Calculated properties

When a neutral Ce vacancy in CeNi2P2 (space group I4/mmm) (25-atom cell) is calculated with MS0 (remark: doubtful: the average over energy may be far from the value at the Fermi level itself, and can even change the other way), the density of states within about 0.4 eV of the Fermi level is 0.927 states/eV per atom.

We ran GGA-PBEsol on Na substituting for K in a sheet of KOsOBr4 (1 in 4) (remark: doubtful) and found that its density of states within about 0.4 eV of the Fermi level is 0.698 states/eV per atom.

We ran mBEEF on rhombohedral Al3Mo2V2 (space group R-3m) and found that its density of states within about 0.4 eV of the Fermi level is 0.604 states/eV per atom.

We ran TM on tetragonal Al3Rh2Ru (space group P4/mmm) and found that its density of states within about 0.4 eV of the Fermi level is 0.300 states/eV per atom.

When a neutral Co vacancy defect (Vac_Co) (site 2 of 2) in rhombohedral Co4O8Sr (space group R-3m) (26-atom cell) is calculated with BEEF-vdW, the density of states within about 0.4 eV of the Fermi level is 0.667 states/eV per atom, the spin polarisation near the Fermi level is -62.99 %, the net spin moment of the cell is 7 μB and the largest spin moment on one atom is 0.707 μB.

When Ta replacing Al (Ta_Al) (6-fold site) in δ-Al3Pd2 (1 in 27) is calculated with MS-PBEl, the density of states within about 0.4 eV of the Fermi level is 0.255 states/eV per atom.

When a neutral La vacancy defect (Vac_La) in tetragonal Ag6Al2La (space group P4/mmm) (36-atom cell) is calculated with SCAN, the density of states within about 0.4 eV of the Fermi level is 0.401 states/eV per atom.

When monoclinic Al8Mo3 (space group C2/m) is calculated with HSE06 hybrid DFT, the density of states within about 0.4 eV of the Fermi level is 0.071 states/eV per atom.

We ran GGA-PBEsol on orthorhombic Fe10Ga5Sn (space group Immm) and found that its density of states within about 0.4 eV of the Fermi level is 0.926 states/eV per atom, its spin polarisation near the Fermi level is -54.57 % and its largest spin moment on one atom is 2.144 μB.

We ran GGA-PBEsol on V2FePt6 (space group P-62m) (remark: not the ground state) and found that its density of states within about 0.4 eV of the Fermi level is 0.889 states/eV per atom, its spin polarisation near the Fermi level is -4.15 % and its largest spin moment on one atom is 2.788 μB.

We ran GGA-PBEsol on ZrNbAlC (space group P63mc) and found that its density of states within about 0.4 eV of the Fermi level is 0.353 states/eV per atom.

When Cu replacing Co (Cu_Co) in tetragonal Al3Co2 (space group I4/mmm) (1 in 10) is calculated with r2SCAN meta-GGA, the density of states within about 0.4 eV of the Fermi level is 0.238 states/eV per atom, the spin polarisation near the Fermi level is 13.95 %, the net spin moment of the cell is 6.969 μB and the largest spin moment on one atom is 1.004 μB.

When a neutral B interstitial in Ba2Mg4In3Ga (space group P-4m2) (30-atom cell) is calculated with r2SCAN+SOC, the density of states within about 0.4 eV of the Fermi level is 0.524 states/eV per atom.

When N replacing C (N_C) in hexagonal C2InNb4Se (space group P-6m2) (12.5% N) is calculated with HSE06 hybrid DFT, the density of states within about 0.4 eV of the Fermi level is 0.348 states/eV per atom.

When tetragonal Ni2PdSi3 (space group P4mm) is calculated with r2SCAN meta-GGA, the density of states within about 0.4 eV of the Fermi level is 0.284 states/eV per atom.

When Zn substituting for Pt in SrPtGa3 (space group I4mm) (1 in 5) is calculated with GGA-PBEsol, the density of states within about 0.4 eV of the Fermi level is 0.407 states/eV per atom.

We ran r2SCAN+SOC on Ge replacing As (Ge_As) in cubic AsMn2V (space group Fm-3m) (1 in 8) and found that its density of states within about 0.4 eV of the Fermi level is 0.437 states/eV per atom.

We ran r2SCAN+D3(BJ) on hexagonal GeN2SiV4 (space group P-6m2) and found that its density of states within about 0.4 eV of the Fermi level is 0.728 states/eV per atom.

We ran r2SCAN+rVV10 on Pd substituting for Pt (site 1 of 5) in VPt14Zn (space group P4/mmm) (1 in 28) and found that its density of states within about 0.4 eV of the Fermi level is 1.008 states/eV per atom.

We ran DFT-LDA on a neutral Sc vacancy defect (Vac_Sc) (5-fold site) in trigonal As3Sc10Se3 (space group P31m) (48-atom cell) and found that its density of states within about 0.4 eV of the Fermi level is 0.779 states/eV per atom.

We ran HSE06 hybrid DFT on a neutral Ta vacancy defect (Vac_Ta) (site 2 of 2) in tetragonal AlMoN2Ta2 (space group P4/nmm) (48-atom cell) and found that its density of states within about 0.4 eV of the Fermi level is 0.184 states/eV per atom.

We ran GGA-PBEsol on tetragonal Sc8Ta (space group I4/mmm) and found that its density of states within about 0.4 eV of the Fermi level is 1.481 states/eV per atom.

We ran HSE06 hybrid DFT on TiIr5 (space group Cmmm) and found that its density of states within about 0.4 eV of the Fermi level is 0.600 states/eV per atom.

When Hf substituting for Zr in ZrIr5P (space group P4/mmm) (1 in 4) is calculated with GGA-PBEsol, the density of states within about 0.4 eV of the Fermi level is 0.594 states/eV per atom.